Calculated properties

With HSE06, we obtain for V3Ga2(100) surface in #127 (13.0-Å-thick slab) a calculated band gap of 0.00 eV.
With HSE06, we obtain for Lu4Co2Sn5 in C2/m a heat of formation of -0.46 eV atom⁻¹.
With PBEsol, we obtain for Mg2HgZn2Te5(100) surface in #44 (6.7-Å-thick slab) an ionisation energy of 5.30 eV.
Calculations on silicon replacing gallium in PbGaBO4 in #62 (site fraction 1/4) with PBEsol yield an energy of substitution of -0.94 eV.
Calculations on vanadium monoboride (VB) in #62 with LDA (remark: doubtful: it includes the strain energy of another functional's geometry) yield a heat of formation of -0.88 eV atom⁻¹. In the lab, VB (Cmcm) shows a formation enthalpy of -138.49 kJ/mol (298 K).
With r²SCAN, we obtain for the (11-20) surface of Pt2SnBi in P-6m2 (10.6 Å film) a surface energy σ of 0.83 J/m².
Calculations on neutral hydrogen at an interstitial site in Hf6TiN7 in #148 (28-atom host supercell, chemical potentials taken from the elemental phases) with r²SCAN yield a formation enthalpy of 1.54 eV.
With PBEsol+DMFT, we obtain for nickel replacing copper in Cu3AsS4 in #215 (site fraction 1/12) a largest long-lived d-shell local moment in the paramagnetic state of 0.604 μ_B and a largest instantaneous d-shell moment m_inst of 1.067 μ_B.
Calculations on a neutral N vacancy (site 5 of 6) in HfTi4NbN6 in P3m1 (48-atom cell) with r²SCAN yield a mean radial displacement of the defect's first coordination shell (positive outward) of 0.001 Å and a largest displacement of a host atom of 0.048 Å.
With PBEsol, we obtain for Mg2SnGe3O6 in #8 an atomic volume of 14.9 Å³/atom.
With rev-vdW-DF2, we obtain for spinel magnesium scandium selenide an atomic volume of 25.2 Å³/atom.
Calculations on Cu2SiS3(100) surface in #44 (10.9-Å-thick slab) with HISS yield an ionisation energy of 6.45 eV.